Calculated properties

We ran r2SCAN on KNaLaNbO5 [P4/nmm] and found that its D_calc is 4.47 g/cm³ and its crystal binding energy relative to isolated atoms is 5.87 eV/atom.